First-principles data

Compound; Symmetry; Method; Size of the largest magnetic moment inside any cobalt atomic sphere [μ_B]
NaNiCo3O8; C2/m; HSE06; 1.03